Computed values

The (10-10) facet of YAuSn (space group P63mc, no. 186) (8.2-Å-thick slab) was studied in r2SCAN (remark: doubtful: it includes the strain energy of another functional's geometry), where its specific surface energy equals 1.38 J m-2.

The (100) facet of LiYAlSi2 (space group Imm2, no. 44) (8.1-Å-thick slab) was studied in PBEsol (remark: doubtful: it includes the strain energy of another functional's geometry), where its specific surface energy equals 1.12 J m-2.

Within EAM (force field), the (101) facet of L10 CoPt (space group P4/mmm, no. 123) (8.7-Å-thick slab) is found to have a specific surface energy of 2.41 J m-2.

The (010) surface of H-LaBO3 (space group P21/m) (5.1 Å film) was studied in PBE, where its specific surface energy equals 0.93 J m-2.